formula & case & method & remark & result \\
\hline
free-standing h-BN monolayer with one N vacancy and one H atom on its surface & the relaxed defect's two sides differ, and one is called the upper & HSE06-D3(BJ) on r2SCAN+rVV10 geometries & r2SCAN+rVV10 missed the one such barrier measured; partly strain, at r2SCAN+rVV10's lattice constant & transition-state energy ETS for penetration (isolated-atom reference) -2.24 eV; permeation transition-state energy relative to ½ H2 0.02 eV; penetration TS energy referenced to an adatom on the defect-free sheet -2.21 eV \\
one Na atom on unsupported 1H-MoS2 monolayer at 6% biaxial tensile strain with a closest pair of S vacancies split between the two faces & - & rev-vdW-DF2 on r2SCAN+rVV10 geometries & the same calculation in r2SCAN+rVV10 missed its lab check; the highest hop lies on one face, not in the crossing & relative energy of the permeation transition state (reference: isolated atom) -0.79 eV; energy of the penetration transition state referenced to the adatom on the pristine sheet 1.24 eV \\